[mBEEF] Ge₈H₂₆Al₂N₄ [No. 2]: electron effective mass = 0.57 mₑ